compound & symmetry & system & method & remark & result \\
\hline
added Sb atom in a-Ru72B28 & - & relaxed from the largest voids, mean over sites & r²SCAN & this method missed its lab check; a learned potential made the glass; other atoms move most in some hops; single hops understate the barrier to diffusion & lowest barrier for a single hop 1.86 eV \\
thermal ALD of ZrAl3 on Al-terminated D023-ZrAl3(110) from ZrBr4, then Al(CH3CH(CH2)CH3)3 & - & doses: 10 Pa for 2 s then 100 Pa for 10 s, with 5 s purges & a mean-field microkinetic model on RPBE//rev-vdW-DF2 (worse than guessing on published processes) & this model missed its lab check; the cycles deposit an excess of the co-reactant's metal, off the film's composition; the amount may depend on the film's assumed reach; the co-reactant alone keeps depositing its own metal & net per-cycle Al growth at 300 °C 130 atoms/nm²; net per-cycle Zr growth at 300 °C 5.8 atoms/nm²; net per-cycle Al growth at 400 °C 2200 atoms/nm²; net per-cycle Zr growth at 400 °C 5.7 atoms/nm² \\
two-step (AB) thermal ALD of Ir on single-crystal Ir(100), A = IrF6, B = NH3 & - & doses: 10 Pa for 2 s then 100 Pa for 10 s, with 5 s purges & a mean-field microkinetic model on rev-vdW-DF2 (worse than guessing on published processes) & this model missed its lab check; whether it grows is reversed if a metal atom can join or leave the film with one halogen; no growth of Ir; that may be false, as this functional puts deposition too far uphill & net per-cycle Ir growth at 100 °C 0.00 atoms/nm²; net per-cycle Ir growth at 200 °C -0.0057 atoms/nm²; net per-cycle Ir growth at 300 °C 0.00 atoms/nm² \\
an intermediate of the gas-phase protolysis Ta(OH)3Cl2 + H2O → Ta(OH)4Cl + HCl & - & singlet, whose only reacting bonds are the old H-O and the new Ta-O, off the path & ωB97X-D3(BJ) & - & Ta–Cl distance (bond broken in the reaction) 3.52 Å; tantalum-chlorine bond order from Mayer analysis for the bond that the reaction breaks 0.15; H–O distance (bond broken in the reaction) 1.05 Å; hydrogen-oxygen bond order from Mayer analysis for the bond that the reaction breaks 0.73; Ta-O internuclear distance for the bond formed in going from reactants to products 2.17 Å; Mayer bond order for the tantalum–oxygen bond established in the course of the reaction 0.53 \\
α-alumina & #167 & Y(Al)–C(Al) complex, in its lowest form at each charge & HSE & not checked against measurements & minimum eigenvalue of the elastic dipole tensor P(q = +1), electron chemical potential at the VBM (positive for a defect that expands the host) 15.9 eV; intermediate principal double-force moment of the defect (elastic dipole, positive = expansive), charge +1, Fermi level at the top of the valence band 22.5 eV; highest principal component of the elastic dipole tensor, P_max (charge state +1, Fermi level at the valence band maximum, positive for expansion of the host) 35.1 eV \\
a free-standing (111) film of 6 cation layers cut from polar orthorhombic (Pca21) ZrO2 & - & polar axis c, with 1 × (OH⁻ added on the positive face and H⁺ added on the negative face), doped with 1 Al for Zr and 1 interstitial H per 46 Å² cell, dopants in the outermost cation layer at the polarization's negative face & r2SCAN+rVV10 & not checked against measurements; includes a lasting rearrangement of the host & ECN_av(Al) 4.9; average bond length d_avg at the Al site 1.839 Å; average atoms-in-molecules (AIM) charge on aluminum 2.50 e; nearest Al–H separation 2.53 Å; mean bond-vector change far from the dopant atoms 0.01 Å \\
an As vacancy near the interface of Al2O3 on As-terminated GaAs(001) & - & 6.5 Å into the GaAs from interface 1, the upper As-terminated (001) face of GaAs against Al2O3, at a site bonded to 4 Ga & HSE & one site in one model; the defect moves or rebonds away from this site & net spin polarization N↑ − N↓ in charge state -2 1 Bohr magnetons; minimum Ga–Ga distance across the vacancy (q = -2) 2.47 Å; Hirshfeld spin on the main spin-bearing atom, Ga, q = -2 0.18 Bohr magnetons \\
NiCp(NO) adsorbed on Si-terminated NiSi2(111) precovered with 5.2 CH3 per nm² & - & 1.15 nm² cell & rev-vdW-DF2 & - & net atoms-in-molecules (AIM) charge of the adsorbate -1.73 e; adsorbate-induced work function change 0.00 eV; wavenumber of the stiffest harmonic adsorbate mode 3169 cm-1 \\
bilayer of a-SiO2 on top of a-InGaZnO4 & - & added S atom (bonded to 1 Si at 2.13 Å, 1 Ga at 2.31 Å and 1 In at 2.60 Å; 0.7 Å into the amorphous InGaZnO4 from the interface) at an O vacancy with added S (charge 0; 0.7 Å into the amorphous InGaZnO4 from the interface) in a stack & HSE06 ΔSCF & atoms' shifts narrowly missed their lab check; one small model of the interface & S 2p3/2 core-level binding energy referenced to the a-InGaZnO4 VBM (calibrated against one experimental line) 158.87 eV \\
nickel monosilicide (NiSi) & #62 & pair of carbon atoms substituting for nickel in off-center positions, MnP type structure, 96-site supercell & r²SCAN & the two sharing one site, which wasn't tried, may be lower & pair separation r(C–C) for the most stable structure identified 1.56 Å \\
chlorine-terminated m-HfO2(-111) with a Cl surface density of 9.2 nm⁻² & - & reaction Hf* + 4 Cl* + 3 CH3SH(g) → Hf vacancy + HfCl(SCH3)3(g) + 3 HCl(g) at a top Hf atom (originally bonded to 4 O and 3 Cl), 1.31 nm² cell & r2SCAN+rVV10 & this method missed its lab check on which materials etch; includes the strain of a crowded layer; may include a rearrangement of the surface & overall reaction energy, normalised to the number of atoms removed 3.55 eV \\
reaction Al(iPr-amd)(CH3)* → Al(CH3)* + iPr-amd* on Al/Cu-terminated θ-CuAl2(101) & - & iPr-amd: N,N'-diisopropylacetamidinate & rev-vdW-DF2 & this method missed its lab check; the surface itself rearranges & intrinsic activation energy of the surface step, from the adsorbed reactant 1.28 eV \\